When Pd₄CsS₂ (space group Cmmm, no. 65) is calculated with r2SCAN, the formation energy from the elements is -0.53 eV/atom. When Al₂CoMn (space group I4/mmm, no. 139) is calculated with r2SCAN, the formation energy from the elements is -0.35 eV/atom. When TlHf₂H (space group P4/nmm, no. 129) is calculated with r2SCAN, the formation energy from the elements is -0.15 eV/atom. We ran r2SCAN on Mo₄Cu₂O₁₃ (space group P1̄, no. 2) and found that its formation energy from the elements is -1.82 eV/atom. When kesterite-type ZnCu₂SiS₄ is calculated with r2SCAN, the formation energy from the elements is -0.69 eV/atom. We ran r²SCAN+rVV10 on Cs2PdAu2 (space group Immm) and found that its formation energy from the elements is -0.21 eV/atom. We ran r2SCAN on ZrLuBa₂HO₅ (space group Cm, no. 8) and found that its formation energy from the elements is -3.13 eV/atom. We ran r2SCAN on CuCoFe₄As₄ (space group I4̄, no. 82) and found that its formation energy from the elements is -0.02 eV/atom. We ran r²SCAN+rVV10 on InTlCl₂ (space group Amm2, no. 38) and found that its formation energy from the elements is -1.10 eV/atom. We ran r2SCAN on OsHfBi₁₂Y₂O₂₄ (space group R3̄, no. 148) and found that its formation energy from the elements is -1.68 eV/atom. When Zn₁₁Sr (space group I4₁/amd, no. 141) is calculated with r²SCAN+rVV10, the formation energy from the elements is -0.21 eV/atom. When MgTi2B6 (space group P6/mmm) is calculated with r2SCAN, the formation energy from the elements is -0.80 eV/atom. We ran r2SCAN on Ni₇Sc₃B₂ (space group Cmmm, no. 65) and found that its formation energy from the elements is -0.49 eV/atom. When ZnCdAsI (space group Pna2₁, no. 33) is calculated with r²SCANh, the formation energy from the elements is -0.44 eV/atom. When Zr₁₂BaC₉O₆ (space group P4/mmm, no. 123) is calculated with r2SCAN, the formation energy from the elements is -1.78 eV/atom. We ran r2SCAN on Be₂B₂O₅ (space group Fdd2, no. 43) and found that its formation energy from the elements is -2.67 eV/atom. We ran r2SCAN on Ga₁₅Co₁₆Mo₁₆ (space group I4̄3m, no. 217) and found that its formation energy from the elements is 0.01 eV/atom. We ran r2SCAN on HfBaSeS₂ (space group Pnma, no. 62) and found that its formation energy from the elements is -2.07 eV/atom. We ran r2SCAN on ZnPt₂O (space group Cmcm, no. 63) (spin-unpolarized) and found that its formation energy from the elements is -0.54 eV/atom. We ran r2SCAN on Cs5BaPd9Se12 (space group Fmm2) and found that its formation energy from the elements is -0.89 eV/atom. We ran r2SCAN on Zn₂CuNi (space group I4/mmm, no. 139) and found that its formation energy from the elements is -0.17 eV/atom. When NbTaK₂O₆ (space group Cm, no. 8) is calculated with HSE06, the formation energy from the elements is -2.67 eV/atom. We ran r2SCAN on MgBeSi2P4 (space group I-4) and found that its formation energy from the elements is -0.43 eV/atom. When Zr2Ga3 (space group Fdd2) is calculated with r2SCAN, the formation energy from the elements is -0.69 eV/atom. We ran r²SCAN+rVV10 on Ag2MgSn2Cl8 (space group C2/m) and found that its formation energy from the elements is -1.23 eV/atom. When RhPO₄ (space group Pnma, no. 62) is calculated with r2SCAN, the formation energy from the elements is -1.71 eV/atom. We ran r²SCAN+rVV10 on SbP₅ (space group P2/m, no. 10) and found that its formation energy from the elements is 0.08 eV/atom. When Ta3MoC4 (space group Pm-3m) is calculated with r2SCAN, the formation energy from the elements is -0.47 eV/atom. We ran r2SCAN on VReCo2B2 (space group Pmn21) and found that its formation energy from the elements is -0.44 eV/atom. We ran r2SCAN on Al₇Ru₈Ta₂Si (space group Amm2, no. 38) and found that its formation energy from the elements is -0.79 eV/atom. We ran r²SCAN+rVV10 on Nb₇PdS₁₆ (space group Pmma, no. 51) and found that its formation energy from the elements is -1.08 eV/atom. We ran r²SCANh on CrCaBa₂O₆ (space group Fm3̄m, no. 225) and found that its formation energy from the elements is -2.57 eV/atom.